DFT results

FePt2Ga (I4/mmm) was studied in PBEsol, where its formation enthalpy equals -0.39 eV/atom.
Within r2SCAN, ScTl3C3 (P6_3/mmc, no. 194) is found to have a density ρ of 9.655 g/cc, an average distance from each atom to its closest neighbor of 2.349 angstrom, a length of lattice vector a of 3.742 angstrom, a cell length c of 19.69 angstrom and a first-shell ⟨d⟩ at the Tl site of 2.382 angstrom.
Within LAK, Hg2ZnSb2 (P3m1, no. 156) (biaxially strained by -1% in the (0001) plane) is found to have an electronic DOS in a window of about ±0.2 eV centered on the Fermi energy of 0.411 states/eV per atom.
NbW7 (P4/mmm, no. 123) (under 12 GPa pressure) was studied in OFR2, where its electronic DOS in a window of about ±0.2 eV centered on the Fermi energy equals 0.363 states/eV per atom.
CCl3F3Ge (C2/m, no. 12) (under uniaxial strain of +3% in the [100] direction, other dimensions fixed) was studied in G0W0+BSE, where its binding energy Eb of the lowest-energy direct exciton equals 2.949 eV and its refractive index n at 589 nm with electron-hole interaction equals 1.522.
InVO4-V (+2% (100) biaxial strain, out-of-plane dimension fixed) was studied in HLE17, where its electron effective mass m* equals 2.28 m0.
Within HSE06, Sc3NiZn2 (P-3m1) (at 12 GPa) (remark: doubtful: the run may have ended in a false, metastable or unconverged electronic or spin state) is found to have an electronic DOS in a window of about ±0.2 eV centered on the Fermi energy of 0.460 states/eV per atom.
Within HSE06, KLiNb2O6 (Amm2, no. 38) is found to have a formation enthalpy of -2.64 eV/atom.